Computed values

When a zinc substitutional on gallium (next to 1 P and 3 Sb) in monoclinic Al$_{2}$Ga$_{4}$P$_{3}$Sb$_{3}$ [Pm] (1 in 8) is calculated with GAM, the calculated energy gap between occupied and unoccupied states is 0.000 eV.